Computed values

- MgNiP in I4/mmm: r²SCAN+rVV10 atomic volume 13.8 Å^3/atom
- WPt₄ in I4/m: SCAN average DOS within approximately ±0.4 eV of the Fermi level 0.812 states/eV per atom
- Ba4Zr3O10 in I4/mmm: HISS computed energy band gap 5.56 eV
- Ag₄LaY in F4̄3m: rSCAN (remark: doubtful: it includes the strain energy of another functional's geometry) enthalpy of formation -0.17 eV atom⁻¹
- infinite-layer LaNiO₂, -2.4% (001) biaxial strain: GGA-PBEsol atomic volume 12.2 Å^3/atom
- Sc2Te in P4/nmm: AM05 lowest Γ-point phonon frequency excluding acoustic modes (imaginary reported as negative) 75.73 1/cm
- CuRh₃ in P4/mmm: HSE (remark: doubtful: it includes the strain energy of another functional's geometry) enthalpy of formation 0.05 eV atom⁻¹
- Ca₂ZnNiRu in Cm: r²SCAN average DOS within approximately ±0.4 eV of the Fermi level 0.480 states/eV per atom, spin polarization near EF -9.03 %, ω_max(Γ) of the simulation cell 229.4 1/cm, highest spin magnetic moment among all atomic sites 0.636 μB, mixing energy relative to Ca₂ZnNi₂ and Ca₂ZnRu₂ in the Immm structure 30.8 meV atom⁻¹
- hexagonal VB₂, uniaxially strained by -1.5% along [0001]: HSE lowest Γ-point phonon frequency excluding acoustic modes (imaginary reported as negative) 503.5 1/cm
- CaCuAl in P-62m: r²SCAN+SOC average DOS within approximately ±0.2 eV of the Fermi level 0.508 states/eV per atom
- AlN in Fm3̄m, uniaxially strained by +1.6% along [111], zero transverse strain: HSE computed energy band gap 5.83 eV; vs measured: unstrained AlN (wurtzite, P63mc): band gap = 6.23 eV
- La2NiZnB in P4/mmm: GGA-PBEsol average DOS within approximately ±0.4 eV of the Fermi level 0.849 states/eV per atom, ω_max(Γ) of the simulation cell 744.9 1/cm
- TaMoRuPt in Pmmm: GGA-PBEsol lowest Γ-point phonon frequency excluding acoustic modes (imaginary reported as negative) 116.0 1/cm, electron-phonon interaction constant lambda 0.499, electron mean free path at 300 K 7.021 nm
- Cs₃RbPd₂Te₄ in C2: optB88-vdW (remark: doubtful: it includes the strain energy of another functional's geometry) mixing energy relative to Cs₂PdTe₂ and Rb₂PdTe₂ in the Immm structure 3.274 meV atom⁻¹
- Ti₃SiC in Pm3̄m, in the Ti₃GaC lattice: r²SCAN (remark: without LO-TO splitting) highest Γ-point phonon frequency 678 1/cm
- Mg2Ga3 in R-3m: HSE (remark: without LO-TO splitting) highest Γ-point phonon frequency 267 1/cm